DFT results

[PBE] L12 Ni3Fe (111) surface, film thickness 6.1 Å (remark: doubtful): spin polarisation near the Fermi level = -55.38 %